Computed values

formula	symmetry	case	measured	method	remark	result
Y3AgAu2Zn2In	Amm2	-	-	r²SCAN	-	field gradient Vzz (Au) 27.7 ×10²¹ V/m²; field gradient's asymmetry (Au) 0.22; quadrupole coupling size (Au) 367 MHz; highest NQR line (Au) 185 MHz
La2Au	C2/m	197Au Mössbauer resonance	-	r²SCAN	-	quadrupole splitting (Au) 2.41 mm/s; field gradient Vzz (Au) 22.1 ×10²¹ V/m²; field gradient's asymmetry (Au) 0.43
CaNbVIr2	I-4m2	-	-	r²SCAN with spin–orbit coupling	-	orbital moments (spins along c, Ir) 0.012 μB; orbital moments (spins along a, Ir) 0.010 μB
Rh2O3(II)-type In2O3	-	Al_In, in the growth that favours it most	-	r²SCAN with HSE06 band edges	further charges may be stable	formation energy with Fermi level in mid gap 1.10 eV
Sr4AsSe2	Cmcm	-	-	HSE06	-	calculated band gap 0.62 eV
ordered Ba0.5Sr0.5RuSi	P4mm	-	-	r²SCAN+rVV10	-	plasma frequency 1.90 eV; rms Fermi velocity 3.00 ×10⁵ m/s; resistivity times mean free path 44.7 ×10⁻¹⁶ Ω m²; lowest plasma frequency 1.20 eV; highest plasma frequency 2.16 eV; resistivity times mean free path along best axis 35.5 ×10⁻¹⁶ Ω m²
diamond cubic Si	-	As_i	-	HSE06	-	transition level above valence band (+1/0) 0.48 eV; transition level below conduction band (+1/0) 0.67 eV; transition level above valence band (0/-1) 0.87 eV; transition level below conduction band (0/-1) 0.28 eV
PbAu3O6	C2/m	-	-	r²SCAN	-	states at Fermi level with spin-orbit coupling 0.10 per eV per atom
Y2Co17	R-3m	-	magnetic anisotropy constant = -0.34 MJ/m³ (Th2Zn17 type)	r²SCAN with spin–orbit coupling	-	magnetic anisotropy constant 0.29 MJ/m³; magnetic anisotropy energy 0.025 meV per magnetic atom
Sc3FeAl3Si2	P-62m	-	-	r²SCAN with spin–orbit coupling	-	magnetic anisotropy constant 0.15 MJ/m³; magnetic anisotropy energy 0.14 meV per magnetic atom
CsV4S8	C2	-	-	r²SCAN	-	hole mass (along b) 0.41 m_e; hole mass (at 4° from a) 2.8 m_e; hole mass (at 4° from the normal to the ab plane) 6.9 m_e
CrP3O9	P21/c	at 600 K	-	r²SCAN+U	-	median free path (heat carriers) 4.6 nm; median speed (heat carriers) 2.6 km/s; median lifetime (heat carriers) 2.1 ps
amorphous Al49Si19La18Hf14 oxynitride with 23% N	-	-	-	r²SCAN+U with HSE06's shift	a learned potential made the glass	calculated Tauc gap 4.730 eV; refractive index at 633 nm 1.923
Sc2Co3Sn	P63/mmc	-	-	r²SCAN with spin–orbit coupling	-	orbital moments (spins along c, Sc) -0.008 μB; orbital moments (spins along a, Sc) -0.019 μB
Ba(N3)2	P21/m	Si_N, site 2e at 0.35 0.25 0.89	-	r²SCAN with HSE06 band edges	-	unpaired electrons (charge +1) 0.00
CaSc2Ni9	R-3m	-	-	r²SCAN with spin–orbit coupling	-	magnetic anisotropy constant -0.27 MJ/m³; magnetic anisotropy energy -0.029 meV per magnetic atom
MgScGaO4	Imma	V on Mg's site, in the growth that favours it most	-	r²SCAN with HSE06 band edges	-	formation energy with Fermi level at valence band top (charge +3) -6.51 eV; formation energy with Fermi level at valence band top (charge +2) -5.55 eV; formation energy with Fermi level at valence band top (charge +1) -3.36 eV; formation energy with Fermi level at valence band top (charge 0) 0.29 eV; formation energy with Fermi level at valence band top (charge -1) 5.77 eV
filled skutterudite NdOs4Sb12	-	-	-	r²SCAN	-	field gradient Vzz (Os) 14.1 ×10²¹ V/m²; field gradient's asymmetry (Os) 0.00; quadrupole coupling size (Os) 292 MHz; highest NQR line (Os) 146 MHz
R-Nb2O5	-	W_Nb, in the growth that favours it most	-	r²SCAN with HSE06 band edges	further charges may be stable	formation energy with Fermi level at valence band top (charge +1) -2.38 eV; formation energy with Fermi level at valence band top (charge 0) 0.80 eV; formation energy with Fermi level at valence band top (charge -1) 5.07 eV
Al2CrS4	I-4	-	-	r²SCAN	-	rms displacement along one axis at 0 K (Al) 0.053 Å; rms displacement along one axis at 0 K (Cr) 0.054 Å; rms displacement along one axis at 0 K (S) 0.055 Å
Y3Au3Bi4	I-43d	Fe_Y	-	r²SCAN+rVV10 with HSE06 band edges	-	transition level above valence band (-1/-2) 0.55 eV; transition level below conduction band (-1/-2) 0.20 eV
C8H8ClN3S	P-1	-	-	r²SCAN+rVV10 shifted to the HSE06 gap	-	Abbe number 9.8
ScPt2In	Cmcm	-	-	r²SCAN	-	field gradient Vzz (Pt) 21.1 ×10²¹ V/m²; field gradient's asymmetry (Pt) 0.96
NbNiP8	P-31c	-	-	r²SCAN	-	energy above hull 16 meV/atom
C2H8AuClN4S2	C2/c	-	-	r²SCAN+rVV10	-	field gradient Vzz (Au) -57.1 ×10²¹ V/m²; field gradient's asymmetry (Au) 0.52; quadrupole coupling size (Au) 755 MHz; highest NQR line (Au) 394 MHz; field gradient Vzz (C) 3.15 ×10²¹ V/m²; field gradient's asymmetry (C) 0.09
Pt12Si5	I4/m	-	-	r²SCAN	-	colour CIELAB (b*) 6; colour CIELAB (C*) 6
ordered Mg0.2Zn0.8S	P3m1	electrons as charge carriers	-	r²SCAN with spin–orbit coupling	-	Seebeck coefficient at 900 K (doping 1e+18 per cm³) -436 μV/K; Seebeck coefficient at 900 K (doping 1e+19 per cm³) -244 μV/K; Seebeck coefficient at 900 K (doping 1e+20 per cm³) -95 μV/K
orthorhombic YAlO3 (001)/monoclinic Bi2Se3O10 (100) heterointerface	-	-	-	r²SCAN+rVV10 with HSE06 band edges	this method missed its lab check	valence offset (film less substrate) 0.23 eV; conduction offset (film less substrate) 3.14 eV
MnGeO3	Pmma	-	-	r²SCAN+U	-	distance to the next valence band of its spin 0.00 eV
BaYAuSe3	C2/m	-	-	r²SCAN+rVV10	-	field gradient Vzz (Au) 11.9 ×10²¹ V/m²; field gradient's asymmetry (Au) 0.26; quadrupole coupling size (Au) 157 MHz; highest NQR line (Au) 79.6 MHz
SrAuSi	P213	-	-	r²SCAN	-	quadrupole coupling size (Au) 473 MHz; highest NQR line (Au) 237 MHz; field gradient Vzz (Si) -0.07 ×10²¹ V/m²; field gradient's asymmetry (Si) 0.00
BiW4O12	Fmmm	-	-	r²SCAN+U	-	states at the Fermi level 0.11 per eV per atom